Calculations on Ga replacing Zr neighboring Sr replacing Zr (Ga_Zr–Sr_Zr) in m-zirconia (defect charge of -3) with DFT (r2SCAN) yield an O Bader charge (one atom, 4.4 Å from the defect center) of -1.36 e.